First-principles data

1. K$_2$CdAsH (P2$_1$/m, no. 11), neutral H monovacancy (V$_{H}$), 30 atoms per supercell: BLYP+D3 net spin magnetisation per cell 1 μB, maximum local spin moment 0.246 μB
2. ilmenite-type NiTiO$_3$, vanadium on the Ti site, substituted fraction x = 1/8: optB88-vdW (remark: not the ground state) net spin magnetisation per cell 15 μB, maximum local spin moment 1.506 μB
3. Si$_2$CN$_4$ (Aea2, no. 41), Ni on the Si site (Ni$_{Si}$), Ni doping level: 25%: r2SCAN meta-GGA net spin magnetisation per cell 4 μB, maximum local spin moment 1.844 μB
4. Ca6PtO8 (Fm-3m), N substituting for O (6-fold site), 1 in 32: DD-r²SCANH net spin magnetisation per cell 1 μB, maximum local spin moment 0.557 μB
5. GeS$_2$ (P4$_2$/nmc, no. 137), vanadium on the Ge site, substituted fraction x = 1/8: vdW-DF-cx net spin magnetisation per cell 1 μB, maximum local spin moment 0.930 μB
6. inverse spinel NiFe$_2$O$_4$ (Imma, no. 74), Au on the Ni site (Au$_{Ni}$), substituted fraction x = 1/4: DFT (PBEsol) (remark: doubtful: two programs disagree under PBEsol) net spin magnetisation per cell 20.99 μB
7. WMoSSe$_3$ (Pmm2, no. 25), neutral Mo-on-Se antisite (Mo$_{Se}$) (site 2 of 3), 48 atoms per supercell: DFT-LDA net spin magnetisation per cell 2 μB, maximum local spin moment 1.750 μB
8. NaHf$_2$VF$_{11}$ (C2/m, no. 12), neutral F monovacancy (v$_{F}$) (site 1 of 5), 30 atoms per supercell: WC net spin magnetisation per cell 7 μB, maximum local spin moment 2.748 μB
9. LiRhGa2 (Fm-3m), Fe substituting for Rh, 1 in 8: r²SCAN+rVV10 (remark: doubtful) net spin magnetisation per cell 1.869 μB
10. Rh$_3$Ni (Pm$\bar{3}$m, no. 221), Ag on the Ni site (Ag$_{Ni}$), substituted fraction x = 1/8: GAM (remark: doubtful) net spin magnetisation per cell 20.88 μB
11. SnHfSi$_2$O$_7$ (C2, no. 5), B on the Si site (B$_{Si}$), B doping level: 16.7%: DFT (PBEsol) net spin magnetisation per cell 1 μB, maximum local spin moment 0.215 μB
12. CrTiHfN3 (P3m1), neutral Hf vacancy, 24-atom cell: HSE06 hybrid DFT (remark: not the ground state; doubtful) net spin magnetisation per cell 11 μB
13. CuMoO$_4$-III (P$\bar{1}$, no. 2), Cl on the O site (Cl$_{O}$) (next to 1 Cu and 2 Mo), Cl doping level: 12.5%: PBEsol+SOC (remark: not the ground state) net spin magnetisation per cell 0.994 μB, maximum local spin moment 0.425 μB, largest single-atom μ$_{orb}$ (magnitude) 0.069 μB
14. normal spinel MgAl$_2$O$_4$, Cu on the Mg site (Cu$_{Mg}$), Cu doping level: 12.5%: HLE17 net spin magnetisation per cell 1.004 μB, maximum local spin moment 0.574 μB
15. Al$_3$PO$_7$ (R3m, no. 160), neutral Al monovacancy (V$_{Al}$), 33 atoms per supercell: DFT (PBEsol) net spin magnetisation per cell 2.999 μB, maximum local spin moment 0.516 μB
16. Sc$_2$PbZrO$_6$ (R3, no. 146), Hf on the Sc site (Hf$_{Sc}$) (site 2 of 2), substituted fraction x = 1/8: DFT (PBEsol) (remark: doubtful) net spin magnetisation per cell 0.407 μB, maximum local spin moment 0.017 μB
17. LiLa$_2$RuO$_6$ (C2/m, no. 12), Re on the Ru site (Re$_{Ru}$), substituted fraction x = 1/4: r²SCAN+rVV10 (remark: not the ground state; doubtful) net spin magnetisation per cell 7 μB, maximum local spin moment 1.886 μB
18. tetragonal SrHfO$_3$, vanadium on the Sr site, substituted fraction x = 1/8: r2SCAN meta-GGA net spin magnetisation per cell 3 μB, maximum local spin moment 2.457 μB
19. high-pressure clinoenstatite (MgSiO3) (C2/c), Fe substituting for Si, 8.33% Fe: r²SCAN+rVV10 (remark: doubtful: the cell isn't fully relaxed) net spin magnetisation per cell 4 μB, maximum local spin moment 3.039 μB
20. GaAl5N6 (Amm2), neutral N vacancy (site 2 of 6), 48-atom cell: r2SCAN meta-GGA net spin magnetisation per cell 1 μB, maximum local spin moment 0.052 μB
21. BSiPN$_4$ (R3, no. 146), neutral P monovacancy (V$_{P}$), 49 atoms per supercell: r²SCAN+D4 net spin magnetisation per cell 1 μB, maximum local spin moment 0.167 μB
22. PbP$_2$O$_6$ (P2$_1$/c, no. 14), neutral H interstitial (H$_{i}$), 72 atoms per supercell: WC net spin magnetisation per cell 1 μB, maximum local spin moment 0.103 μB
23. CrSiTe$_3$ (R$\bar{3}$, no. 148), Ge on the Si site (Ge$_{Si}$), substituted fraction x = 1/6: DFT-LDA net spin magnetisation per cell 18 μB, maximum local spin moment 3.519 μB
24. CsRb$_2$YI$_6$ (R3, no. 146), neutral Rb monovacancy (V$_{Rb}$) (site 1 of 2), 30 atoms per supercell: r2SCAN meta-GGA net spin magnetisation per cell 1 μB, maximum local spin moment 0.100 μB
25. MnSb4Se7 (C2/m), As substituting for Se (next to 1 Mn and 3 Sb), 1 in 21: HSE06 hybrid DFT (remark: not the ground state) net spin magnetisation per cell 14 μB, maximum local spin moment 4.472 μB
26. B1 InN, vanadium on the In site, substituted fraction x = 1/16: r²SCAN+D3(BJ) net spin magnetisation per cell 1.984 μB, maximum local spin moment 1.831 μB
27. 1T-HfS$_2$ (P$\bar{3}$m1, no. 164), Fe on the Hf site (Fe$_{Hf}$), substituted fraction x = 1/9: PBEsol+SOC net spin magnetisation per cell 1.994 μB, maximum local spin moment 1.963 μB, largest single-atom μ$_{orb}$ (magnitude) 0.142 μB
28. cubic CaSiO$_3$ perovskite, Pd on the Ca site (Pd$_{Ca}$), substituted fraction x = 1/8: r2SCAN meta-GGA net spin magnetisation per cell 2 μB, maximum local spin moment 1.340 μB
29. MgNi$_2$SbO$_6$ (R3, no. 146), Pd on the Ni site (Pd$_{Ni}$) (site 2 of 2), substituted fraction x = 1/8: HISS net spin magnetisation per cell 12 μB, maximum local spin moment 1.680 μB
30. Ba$_2$Mn$_2$As$_2$O (C2/m, no. 12), neutral H interstitial (H$_{i}$), 28 atoms per supercell: vdW-DF net spin magnetisation per cell 1 μB, maximum local spin moment 3.840 μB
31. Cs$_2$VBr$_6$ (Fm$\bar{3}$m, no. 225), In on the vanadium site (In$_{V}$), substituted fraction x = 1/4: HSE06 hybrid DFT net spin magnetisation per cell 2 μB, maximum local spin moment 0.728 μB
32. In$_2$Ga$_2$P$_3$As (Amm2, no. 38), neutral Ga monovacancy (V$_{Ga}$) (next to 2 As and 2 P), 32 atoms per supercell: r2SCAN meta-GGA (remark: doubtful: the moment doesn't fit the electron count, so bands are partly filled on this k-mesh) net spin magnetisation per cell 1.333 μB, maximum local spin moment 0.216 μB